First-principles data

Within r2SCAN, Pt4Ti3 (I4/mmm) is found to have a density of states within about 0.2 eV of the Fermi level of 0.679 states/eV per atom.